- Al6 In5 O18 Sc1 (Pmc2_1): DFT (r2SCAN) enthalpy of formation -2.71 eV atom⁻¹
- B1 H3 Hg1 Te1 (I-4): hybrid DFT (HSE06) calculated band gap 2.84 eV
- Se4 W1 Zr1 (P3): r2SCAN+rVV10 (remark: the magnetic order is undecided) maximum atomic magnetic moment μ_max 0.07 μB, magnetization 0.01 T, absolute DOS spin polarization at EF 27 %, ferromagnetic stabilization energy relative to the lowest competing magnetic order 0.0 meV per magnetic atom
- Cu2 Mn1 O6 Ti1 (P-1): r2SCAN+U maximum atomic magnetic moment μ_max 2.63 μB, magnetization 0.00 T, ferromagnetic stabilization energy relative to the lowest competing magnetic order -34 meV per magnetic atom